First-principles data

## As2Te3O11 (P-1)
r2SCAN+rVV10 results
cell volume per atom: 14 Å³/atom

## monoclinic Sr2ScSbO6
r2SCAN meta-GGA results
RMS atomic displacement (Sb, a axis, 298 K): 0.050 Å
√⟨u_b²⟩ of Sb at 298 K: 0.050 Å
root-mean-square displacement of antimony along the c axis at 298 K: 0.049 Å
RMS atomic displacement (O, a axis, 298 K): 0.085 Å
√⟨u_b²⟩ of O at 298 K: 0.091 Å
root-mean-square displacement of oxygen along the c axis at 298 K: 0.087 Å